DFT results

Compound; Symmetry; Case; Functional; Remark; Result
orthorhombic KTlInTaSe4; I222; -; r2SCAN+D3(BJ)-ATM; -; formation energy -0.86 eV/atom
rhombohedral InVO2; R-3m; -; PBEsol+SOC; -; "density of states within about 0.2 eV of the Fermi level 0.822 states/eV per atom; largest spin moment on one atom 1.598 μB; largest orbital moment on one atom, in size 0.047 μB"
Cs2BaMg2S4; C2/m; -; DD-RSH-CAM; -; theoretical smallest direct gap 4.604 eV
orthorhombic AgAuSn8; C222; +2% biaxial (100) strain at constant perpendicular cell length; DFT-r2SCAN; -; mean in-plane stress, positive in tension 2.349 GPa
tetragonal BeHg4Se5; I-4; -; PET-OMAD-S (machine-learned potential); without LO-TO splitting; highest zone-center phonon 445 cm-1
orthorhombic WMo2Ru2; Fmm2; -; DFT-r2SCAN; -; volume 15.2 Å³/atom
tetragonal YZr2Al; P4/mmm; -; SevenNet-l3i5 (machine-learned potential); -; "elastic constant C44 25.62 GPa; Poisson's ratio (Hill average) 0.345; longitudinal speed of sound in a polycrystal 4.421 km/s; transverse speed of sound in a polycrystal 2.150 km/s; elastic Debye temperature 252.9 K"
trigonal KMgBiBr6; P312; -; DFT (LDA); -; "hole mass (harmonic mean over directions) 3.142 m_e; shear modulus (Hill average) 6.56 GPa; Young's modulus (Hill average) 17.66 GPa; elastic constant C11 37.03 GPa; elastic constant C12 22.21 GPa"